Calculated properties

## ordered CaIrGa0.5Al1.5 [Cm], Ir-193 Moessbauer spectrometry
r2SCAN meta-GGA results
mean isomer shift δ with respect to metallic iridium: 1.21 mm/s

## Tl2CuMgCl5 [Cmc21]
r2SCAN+rVV10 results
mean Bader effective charge Q_B of Tl: 0.75 e
mean Bader effective charge Q_B of Cu: 0.63 e
mean Bader effective charge Q_B of Mg: 1.74 e
mean Bader effective charge Q_B of Cl: -0.77 e

## GaOCl [Pmmn]
r2SCAN+rVV10 results
formation energy from the elements: -1.80 eV per atom

## Sr2RhPt3Zn4 [P-4m2]
r2SCAN meta-GGA results
N(E_F) with SOC: 0.31 per eV per atom

## Ce2Fe17N3 [R-3m]
r2SCAN meta-GGA results
mean Ce Bader volume: 18.4 Å³
mean Fe Bader volume: 12.5 Å³
mean N Bader volume: 9.8 Å³

## CaLa2N2 [Immm]
r2SCAN meta-GGA results
computed band gap: 0.00 eV

## Rb3EuSi2O7 [P63/mmc]
r2SCAN meta-GGA results
formation energy from the elements: -2.76 eV per atom

## Cu2Cl3 [Cc]
r2SCAN+U results
minimum copper–chlorine bond distance d_min: 2.19 Å